First-principles data

Crystal & Symmetry & Case & Method & Remark & Result \\
\hline
GaIn2ScO6 & R3 & -1.2% biaxial strain parallel to (0001) & GGA-PBE & - & perpendicular strain ε⊥ along the (0001) normal 1.106 % \\
Al4TeSe2S & - & 2D sheet & GGA-PBE & doubtful & electron affinity 3.90 eV \\